Ru(0001) slab with an ordered (2×2) overlayer of O adatoms in threefold hcp positions (¼ monolayer), surface Ru atom (bonded to H, O and 9 Ru, and to Si of the adsorbate; 1.0 Å below the adsorbate-free surface's top heavy atom; one of 2 alike) beside reacted SiH3(NMe2) (split into C2H7NSi (on Ru) and 2 × H (on Ru)), coverage 0.99 per nm²; r²SCAN ΔSCF on r²SCAN+rVV10 geometries (remark: its lab check passed, but had no case like this; other products may be lower); Ru 3d5/2 binding energy (referenced to the Fermi level, calibrated to one measured line) 279.96 eV; Ru 3d5/2 core-level shift with respect to the substrate line -0.04 eV; Ru 3d5/2 XPS shift due to initial-state effects, measured from the substrate's own peak -0.04 eV; Ru 3d5/2 core-level shift from the substrate line (final-state part only) 0.00 eV
clean RuAl(110) surface, surface Ru atom (bonded to 6 Al and 4 Ru, and to Mo of the adsorbate; level with the adsorbate-free surface's top heavy atom) beside reacted MoOCl4 (split into Cl3MoO (on Al and Ru) and Cl (on Al and Ru)), coverage 1.00 per nm²; r²SCAN ΔSCF on r²SCAN+rVV10 geometries (remark: its lab check passed, but had no case like this; its calibration, in a metal, may not carry over; other products may be lower); Ru 3d5/2 binding energy (referenced to the Fermi level, calibrated to one measured line) 279.27 eV